First-principles data

Task: estimate the r2SCAN result for the (001) facet of monoclinic zirconium(IV) sulfide (ZrS2) (P21/c, #14) (6.2 Å film) (remark: doubtful: it includes the strain energy of another functional's geometry).
Answer: surface energy 0.68 J/m2

Q: What does PET-OMat-S (machine-learned potential) give for the (100) surface of CuBiOTe (P4/nmm) (8.0 Å film)?
A: The surface energy is 0.29 J/m2.

Task: estimate the rigid-ion Morse (force field) result for the (001) facet of stishovite (silicon dioxide) (P42/mnm, #136) (4.0 Å film).
Answer: surface energy 2.76 J/m2
Experiment gives SiO2 (amorphous) a mean surface energy of 0.27 J/m² (surface enthalpy).

Task: estimate the r2SCAN result for the tetragonal LaRu2P2 (101) surface (I4/mmm, #139) (3.8 Å film) (remark: doubtful: it includes the strain energy of another functional's geometry).
Answer: surface energy 1.66 J/m2

Task: estimate the PET-OMat-S (machine-learned potential) result for the orthorhombic YMn2GeC (100) surface (Cmcm, #63) (5.6 Å film).
Answer: surface energy 1.78 J/m2

Task: estimate the PBEsol result for the trigonal CoCuSn2 (10-10) surface (P-3m1, #164) (13.8 Å film).
Answer: surface energy 1.24 J/m2

Q: What does PET-OMat-S (machine-learned potential) give for the (11-20) surface of Ga2Al3As4Sb (R3m) (4.1 Å film)?
A: The surface energy is 0.48 J/m2.

Q: What does LDA give for the rhombohedral GaAlNP (11-20) surface (R3m, #160) (8.6 Å film) (remark: doubtful: it includes the strain energy of another functional's geometry)?
A: The surface energy is 0.62 J/m2.

Q: What does r2SCAN give for the trigonal Al2GaP2As (11-20) surface (P3m1, #156) (5.9 Å film)?
A: The surface energy is 0.98 J/m2.

Task: estimate the PBE result for the (11-20) surface of rhombohedral BiAlO3 (R3c) (8.1 Å film).
Answer: surface energy 0.96 J/m2

Task: estimate the PBEsol result for the (001) surface of WMo (Imma) (18.0 Å film) (remark: doubtful: it includes the strain energy of another functional's geometry).
Answer: surface energy 3.35 J/m2

Task: estimate the CHGNet 0.3.0 (machine-learned potential) result for the (100) facet of tetragonal BVO (BiVO4) (P4/nbm, #125) (11.2 Å film).
Answer: surface energy 0.16 J/m2

Task: estimate the LDA result for the trigonal AgNiSn2 (10-10) surface (P-3m1, #164) (7.2 Å film).
Answer: surface energy 1.28 J/m2

Task: estimate the LDA result for the (100) facet of tetragonal tetrapalladium sulfide (Pd4S) (P-421c, #114) (7.6 Å film).
Answer: surface energy 1.76 J/m2

Q: What does PET-OMAD-S (machine-learned potential) give for the (11-20) surface of HfNbN2 (P-6m2) (6.1 Å film)?
A: The surface energy is 2.44 J/m2.

Task: estimate the PBEsol result for the orthorhombic NbPt2 (110) surface (Immm, #71) (9.1 Å film).
Answer: surface energy 2.24 J/m2

Q: What does revPBE give for the (001) facet of cubic niobium metal (Nb) (Im-3m, #229) (6.6 Å film) (remark: doubtful: it includes the strain energy of another functional's geometry)?
A: The surface energy is 2.45 J/m2.
Experiment gives Nb (Im-3m) a mean surface energy of 2.21 J/m² (at melting point, in vacuum, zero creep).

Q: What does MACE-MPA-0 (machine-learned potential) give for the D03-ordered triiron aluminide (110) surface (6.0 Å film)?
A: The surface energy is 2.08 J/m2.

Task: estimate the PET-OMAD-S (machine-learned potential) result for the (0001) surface of D019 Ti3In (P63/mmc) (9.5 Å film).
Answer: surface energy 1.69 J/m2

Q: What does r2SCAN give for the zinc-blende boron nitride (110) surface (6.4 Å film) (remark: doubtful: it includes the strain energy of another functional's geometry)?
A: The surface energy is 2.98 J/m2.

Q: What does vdW-DF-C09 give for the (10-10) surface of BaTl2 (P63/mmc) (9.1 Å film)?
A: The surface energy is 0.96 J/m2.

Q: What does LDA give for the rhombohedral In4NP2As (11-20) surface (R3m, #160) (10.2 Å film) (remark: doubtful: it includes the strain energy of another functional's geometry)?
A: The surface energy is 0.59 J/m2.

Task: estimate the PBE+D3(BJ) result for the (010) surface of BeZn2S2Te (Imm2) (3.9 Å film) (remark: doubtful: it includes the strain energy of another functional's geometry).
Answer: surface energy 0.52 J/m2

Q: What does SevenNet-0 (machine-learned potential) give for the orthorhombic TiGeO4 (010) surface (Cmmm, #65) (6.4 Å film)?
A: The surface energy is 0.50 J/m2.